Computed values

We ran HSE06 on a neutral Ag monovacancy (V_Ag) (site 3 of 4) in Ag9 Al2 Sn1 (space group P4/mmm, tetragonal) (24-atom cell, from the pure elements) (remark: doubtful: it includes the strain energy of another functional's geometry) and found that its formation energy is 0.83 eV.
We ran r2SCAN-L on a neutral Pt antisite on the Ag site (Pt_Ag) in Ag3 Pd2 Pt1 (space group P-3m1, trigonal) (36-atom cell, from the pure elements) (remark: doubtful: it includes the strain energy of another functional's geometry) and found that its formation energy is 0.11 eV.
When neutral O in an interstitial position (O_i) in Cs2 Pt3 Te4 (space group Fmmm, orthorhombic) (36-atom cell, from the pure elements) is calculated with HSE06 (remark: doubtful: it includes the strain energy of another functional's geometry), the formation energy is -0.01 eV.
When a neutral Ca monovacancy (V_Ca) in ordered CaMg0.5Zn1.5 (space group P63/mmc, hexagonal) (36-atom cell, from the pure elements) is calculated with PBEsol, the formation energy is 1.39 eV.
We ran HSE06 on neutral C in an interstitial position (C_i) in Ni1 Si1 Zr1 (space group Imm2, orthorhombic) (24-atom cell, from the pure elements) (remark: doubtful: it includes the strain energy of another functional's geometry) and found that its formation energy is 0.65 eV.
When a neutral W monovacancy (V_W) (site 1 of 4) in Mo1 N6 Ta1 W4 (space group P3m1, trigonal) (48-atom cell, from the pure elements) is calculated with HSE06 (remark: doubtful: it includes the strain energy of another functional's geometry), the formation energy is 0.32 eV.
When a neutral P monovacancy (V_P) (next to 3 Hf and 6 Ti) in Hf1 P1 Ti1 (space group P31m, trigonal) (27-atom cell, from the pure elements) is calculated with r2SCAN, the formation energy is 4.31 eV.
We ran r2SCAN on a neutral Ta monovacancy (V_Ta) in Bi3 O7 Ta1 (space group C2221, orthorhombic) (44-atom cell, from the pure elements) and found that its formation energy is 14.03 eV.